{"compound": "Σ13 (320)[001] symmetric tilt grain boundary in β-Sn", "method": "DFT (PBEsol)", "remark": "the same calculation in r2SCAN missed its lab check; may depend on the cell's size", "grain boundary energy [J m-2]": 0.245}